First-principles data

DFT (r2SCAN) gives H migration by the interstitial mechanism in Ru (P63/mmc) (at the highest saddle for diffusion in three dimensions, H next to 3 Ru) a lower H vibrational frequency ħω normal to the jump path in a rigid host lattice of 225 meV and an upper local-mode energy ħω_⊥ of hydrogen transverse to the path (frozen host) of 232 meV.
DFT (r2SCAN) gives an O atom (bonded to 1 In, 1 Ga and 1 Zn; 2.65 Å from the defect) at interstitial H (charge -1; as a hydroxyl; nearest metals In at 2.5 Å, In at 2.7 Å, Ga at 2.9 Å, In at 3.0 Å and Ga at 3.0 Å) in reduced-density amorphous InGaZnO4 (ρ = 5.53 g cm⁻³) (remark: such values missed their lab check; a learned potential made the glass; it may ionize in a larger cell; metals trap two of the electrons, and in HSE06 such forms are almost never as stable as charge +1) a ¹⁷O quadrupole coupling C_Q (eQV_zz/h) of 5.11 MHz and an EFG asymmetry parameter η of 0.51.